Calculated properties

- Pb₃C₂Ge(112̄0) surface in P3m1, 8.0 Å thick film: LDA (remark: doubtful: the gap is so narrow that the bands may be crossed or inverted) calculated band gap 0.1 eV